* Ga3Al9O16N2 (space group No. 1), far configuration: r2SCAN+D3(BJ) (remark: doubtful: it includes the strain energy of another functional's geometry) pair interaction energy E_int (negative values indicate attraction) 0.069 eV